DFT results

indium zinc oxide (amorphous, 5 In per 1 Zn), hydroxyl's O at interstitial H (charge +1)
functional: r2SCAN with half a core hole
remark: such values missed their lab check; a learned potential made the glass; some sites include a lasting rearrangement of the glass
change in centroid energy of an atom's O K-edge absorption on introducing the defect, average of 28 sites: 1.52 eV
O K-edge XAS center-of-mass shift relative to the same atom with no defect (bottom of the range over 28 sites): 1.06 eV
maximum signed shift among 28 sites of the O K-edge NEXAFS centroid from that of the same atom in the defect-free cell: 1.94 eV
1σ scatter of the O K-edge XAS center-of-gravity shift over 28 sites: 0.22 eV
defect-induced shift of the O K-edge XANES centroid for the same atom (mean of the 6 sites with 2 In + 1 Zn coordination): 1.42 eV
average defect-induced shift in the spectral centroid of the O K edge, same atom with and without the defect, for the 17 absorbing sites bonded to 3 In: 1.54 eV